DFT results

the reaction HCHO* → HCO* + H* on Ir(111) precovered with 2.5 Me-amd per nm², 1.61 nm² cell, Me-amd: N,N'-dimethylacetamidinate; harmonic transition-state theory on optB88-vdW//rev-vdW-DF2 (remark: the same calculation in rev-vdW-DF2 missed its lab check on clean surfaces' barriers); log10(kf/s⁻¹) at 200 °C: 11.4; log10(kf/s⁻¹) at 300 °C: 11.6; log10(kf/s⁻¹) at 400 °C: 11.7; log10 kb (s⁻¹ per site, unit coverages) at 300 °C: 6.0
amorphous Ga-Zn-O with Ga:Zn = 1:5, 60 Zn atoms, pristine structure from quench run 6; r2SCAN with semicore states (remark: such values missed their lab check; a learned potential made the glass); mean abs(C_Q) of Zn-67 over all sites: 21.9 MHz; average absolute nuclear quadrupole coupling constant (C_Q) of ⁶⁷Zn for the 55 sites with 4-fold oxygen coordination: 22.1 MHz; average absolute nuclear quadrupole coupling constant (C_Q) of ⁶⁷Zn for the 5 sites with 5-fold oxygen coordination: 19.6 MHz
CH3 adsorbed on Mo(110) precovered with 2.9 (CH3)3CN per nm², 1.75 nm² cell; RPBE//rev-vdW-DF2 (remark: the same calculation in rev-vdW-DF2 missed its lab check on clean surfaces; the clean surface's cell may differ in width); shift in adsorption energy vs. the clean surface (positive if weaker): 0.36 eV
addition W((CH₃)₃CN)2(N(CH₃)₂)2(g) + CH₃OH(g) → W((CH₃)₃CNH)((CH₃)₃CN)(N(CH₃)₂)2(CH₃O)(g); ωB97M-V//ωB97X-D3(BJ) (remark: not checked against measurements); activation enthalpy at 298 K relative to the separated reactants on the singlet surface: 26.1 kJ/mol